monoclinic Au2SiS3 (space group P21/c, no. 14)
functional: HSE06
calculated least direct gap: 2.97 eV